| compound | symmetry | case | functional | remark | result |
|---|---|---|---|---|---|
| Mg2Cd3S5 | R3m | +1.5% biaxial strain in the (0001) plane, other dimensions held | DFT-PBEsol | - | energy relative to the unstrained cell 4.482 meV/atom; mean in-plane stress, positive in tension 1.951 GPa |
| trigonal ordered Sn<sub>0.125</sub>Si<sub>0.875</sub> | P3m1, trigonal | -2.4% uniaxial strain parallel to [1-100] | CHGNet 0.3.0 (machine-learned potential) | - | energy relative to the unstrained cell 1.930 meV/atom; uniaxial stress, positive in tension -1.303 GPa |
| TaPtSe3Te | Cm | -3.6% biaxial strain in the (100) plane, other dimensions held | rVV10 | - | energy relative to the unstrained cell 29.28 meV/atom; mean in-plane stress, positive in tension -5.862 GPa |
| rhombohedral In<sub>5</sub>Ga<sub>2</sub>P<sub>5</sub>As<sub>2</sub> | R3m, rhombohedral | ε<sub>biax</sub> = +1.5% in the (0001) plane, all other strains zero | DFT-r2SCAN | - | energy relative to the unstrained cell 5.593 meV/atom; mean in-plane stress, positive in tension 2.316 GPa |
| cubic Ba<sub>2</sub>RuInO<sub>6</sub> | Fm-3m, cubic | +1.5% isotropic strain within the (111) plane | SevenNet-0 (machine-learned potential) | not the ground state | energy relative to the unstrained cell 4.601 meV/atom; mean in-plane stress, positive in tension 3.360 GPa |
| orthorhombic ordered BeTe<sub>0.75</sub>Se<sub>0.25</sub> | Amm2, orthorhombic | +3% isotropic strain within the (010) plane | DFT-PBEsol | - | energy relative to the unstrained cell 11.74 meV/atom; mean in-plane stress, positive in tension 2.815 GPa |
| hexagonal KSrCO<sub>3</sub>F | P-6m2, hexagonal | -2% isotropic strain within the (0001) plane | DFT (LDA) | - | energy relative to the unstrained cell 6.470 meV/atom; mean in-plane stress, positive in tension -3.677 GPa |
| epsilon-Cu3Sn | Pmmn | -3.6% biaxial strain in the (010) plane | HISS | doubtful | energy relative to the unstrained cell 16.81 meV/atom |
| tetragonal SrCu<sub>2</sub>O<sub>2</sub> | I4<sub>1</sub>/amd, tetragonal | -0.8% uniaxial strain parallel to [110] | DFT (LDA) | - | energy relative to the unstrained cell 0.186 meV/atom; uniaxial stress, positive in tension -0.532 GPa |
| monoclinic NaO<sub>2</sub>Cl | C2/c, monoclinic | +0.5% uniaxial strain parallel to [001] | r2SCAN+D3(BJ) | - | energy relative to the unstrained cell 0.063 meV/atom; uniaxial stress, positive in tension 0.284 GPa |
| cubic perovskite cesium calcium bromide | Pm-3m, cubic | -0.5% uniaxial strain parallel to [001] | AM05 | - | energy relative to the unstrained cell 0.142 meV/atom; uniaxial stress, positive in tension -0.208 GPa |
| orthorhombic CsHO | Cmc2<sub>1</sub>, orthorhombic | -3% isotropic strain within the (001) plane | MACE-MPA-0 (machine-learned potential) | - | energy relative to the unstrained cell 1.753 meV/atom; mean in-plane stress, positive in tension -0.485 GPa |
| MnFeZn4 | P4/mmm | +1.6% uniaxial strain along [100], other dimensions held | PET-OMat-S (machine-learned potential) | - | energy relative to the unstrained cell 1.691 meV/atom; uniaxial stress, positive in tension 2.336 GPa |
| tetragonal BeZnS<sub>2</sub> | P-4m2, tetragonal | ε<sub>biax</sub> = +3% in the (001) plane, all other strains zero | DFT-r2SCAN | - | energy relative to the unstrained cell 16.64 meV/atom; mean in-plane stress, positive in tension 5.106 GPa |
| rhombohedral HfSeH<sub>2</sub> | R3m, rhombohedral | -0.75% isotropic strain within the (0001) plane | MACE-MPA-0 (machine-learned potential) | - | energy relative to the unstrained cell 1.006 meV/atom; mean in-plane stress, positive in tension -1.816 GPa |
| TiGeO4 | Cmmm | +1.5% uniaxial strain along [001] | rigid-ion Morse (force field) | - | energy relative to the unstrained cell 2.761 meV/atom; uniaxial stress, positive in tension 5.868 GPa |